- NbSnS4, two-dimensional structure, in-plane uniaxial ε = +1.5%, ⊥ shortest lattice translation: PBE DOS within ~0.2 eV of E_F 0.450 states/eV per atom
- IrPtSi2 (P21/m), +2% biaxial strain in the (010) plane, other dimensions held: revPBE DOS within ~0.2 eV of E_F 0.161 states/eV per atom
- Li3Ag (Fm-3m), +1.6% equibiaxial strain in (001): PBE+D3(BJ) DOS within ~0.2 eV of E_F 0.363 states/eV per atom, average Fermi velocity 7.630 10⁵ m/s, strain energy E_s 0.440 meV/atom, half-trace of the in-plane stress tensor (compression negative) 0.183 GPa
- Sr2TiIrS6 (I4/m), at 6 GPa: PBE DOS within ~0.2 eV of E_F 0.399 states/eV per atom
- PtNi3 (Cmmm): PBE DOS within ~0.2 eV of E_F 1.587 states/eV per atom, spin polarisation in the vicinity of the Fermi level -71.16 %, largest local magnetic moment (spin contribution) 0.820 Bohr magnetons
- AuBeSb (P63mc): PBEsol+D3(BJ) DOS within ~0.2 eV of E_F 0.126 states/eV per atom
- PbSiGe2 (R3m): PBEsol DOS within ~0.2 eV of E_F 0.161 states/eV per atom, average Fermi velocity 6.110 10⁵ m/s
- Fe2SbPSe6, two-dimensional structure, in-plane ε_xx = ε_yy = +3%: PBEsol DOS within ~0.2 eV of E_F 0.786 states/eV per atom, spin polarisation in the vicinity of the Fermi level -77.87 %, largest local magnetic moment (spin contribution) 0.820 Bohr magnetons, strain energy E_s 17.45 meV/atom, mean normal membrane stress (tension positive) 2.636 N/m
- H2TaBiS6 (R3): LDA DOS within ~0.2 eV of E_F 0.553 states/eV per atom
- VPtSe4 (P-3m1): PBE+D3(BJ) DOS within ~0.2 eV of E_F 0.436 states/eV per atom, spin polarisation in the vicinity of the Fermi level 77.14 %, largest local magnetic moment (spin contribution) 1.404 Bohr magnetons
- Na3SbTe4 (Pm-3m), on the lattice of Ag3SbTe4: PBEsol (remark: doubtful) DOS within ~0.2 eV of E_F 0.646 states/eV per atom
- VTa2NbN4 (P3m1), at 1.5 GPa: r2SCAN DOS within ~0.2 eV of E_F 0.313 states/eV per atom
- Ga3NPAs (Cm), +2% equibiaxial strain in (001): PBEsol DOS within ~0.2 eV of E_F 0.011 states/eV per atom, strain energy E_s 7.276 meV/atom, half-trace of the in-plane stress tensor (compression negative) 3.296 GPa
- MgSbBiS (P4/nmm), at 3 GPa: LDA DOS within ~0.2 eV of E_F 0.124 states/eV per atom
- NiAg2Cu4 (I4mm), -1.5% equibiaxial strain in (001): PBEsol DOS within ~0.2 eV of E_F 0.371 states/eV per atom, strain energy E_s 0.757 meV/atom
- Cr3MnS4 (P2/m): r2SCAN (remark: not the ground state) DOS within ~0.2 eV of E_F 0.552 states/eV per atom, spin polarisation in the vicinity of the Fermi level -6.63 %, largest local magnetic moment (spin contribution) 3.690 Bohr magnetons
- IrNiSi2 (Pmn2_1), shear strain of +1.5% between the [100] and [001] directions: r2SCAN DOS within ~0.2 eV of E_F 0.156 states/eV per atom, strain energy E_s 1.153 meV/atom, τ 1.850 GPa
- SnTiC2 (R-3m), at 1.5 GPa: PBEsol DOS within ~0.2 eV of E_F 0.212 states/eV per atom, average Fermi velocity 5.148 10⁵ m/s
- WReS2Se2 (P-6m2): LDA DOS within ~0.2 eV of E_F 0.369 states/eV per atom
- TiRu3Al6 (Amm2), +2% equibiaxial strain in (010): r²SCAN+rVV10 DOS within ~0.2 eV of E_F 0.361 states/eV per atom
- MnFe3 (C2/m), at 2 GPa: PBE (remark: doubtful) DOS within ~0.2 eV of E_F 1.361 states/eV per atom, average Fermi velocity 2.503 10⁵ m/s, spin polarisation in the vicinity of the Fermi level 11.79 %, largest local magnetic moment (spin contribution) 1.780 Bohr magnetons
- PtPd2NiSi4 (Pm), +2% equibiaxial strain in (001): PBE DOS within ~0.2 eV of E_F 0.273 states/eV per atom, strain energy E_s 7.217 meV/atom, half-trace of the in-plane stress tensor (compression negative) 4.156 GPa
- Ti6BiSb (P-6m2): RPBE DOS within ~0.2 eV of E_F 1.570 states/eV per atom
- AuInSi (I4mm): revPBE DOS within ~0.2 eV of E_F 0.420 states/eV per atom, average Fermi velocity 10.31 10⁵ m/s
- GaSbP2 (P-4m2), on the lattice of GaAlP2: PBEsol DOS within ~0.2 eV of E_F 0.588 states/eV per atom, average Fermi velocity 6.054 10⁵ m/s
- ordered TaAs0.5P0.5 (Imm2): PBEsol DOS within ~0.2 eV of E_F 0.135 states/eV per atom, VRH shear modulus G 113.4 GPa, E_Hill 287.3 GPa, isotropic Poisson ratio (VRH) 0.267, longitudinal sound speed in the polycrystalline material 5.463 km s⁻¹, polycrystalline shear wave velocity 3.082 km s⁻¹
- InAlBi2 (R-3m): PBE DOS within ~0.2 eV of E_F 0.614 states/eV per atom, average Fermi velocity 8.148 10⁵ m/s
- cobalt aluminide (P2_13), -1% [001] uniaxial strain: PBEsol DOS within ~0.2 eV of E_F 0.769 states/eV per atom, strain energy E_s 0.970 meV/atom, axial stress under uniaxial loading (tensile positive) -2.619 GPa
- Ni3Ag3Sn2 (Pm): r2SCAN DOS within ~0.2 eV of E_F 0.682 states/eV per atom
- Fe2Co3Pt3 (P-4m2): PBE DOS within ~0.2 eV of E_F 0.826 states/eV per atom, spin polarisation in the vicinity of the Fermi level -54.16 %, largest local magnetic moment (spin contribution) 3.003 Bohr magnetons
- Pd3AgCu2Sn2 (Pm), +1.6% equibiaxial strain in (001), other strain components zero: PBE DOS within ~0.2 eV of E_F 0.397 states/eV per atom, strain energy E_s 5.925 meV/atom, half-trace of the in-plane stress tensor (compression negative) 3.576 GPa
- ZrWSiN (R3m), at 5 GPa: revPBE DOS within ~0.2 eV of E_F 0.591 states/eV per atom, average Fermi velocity 3.680 10⁵ m/s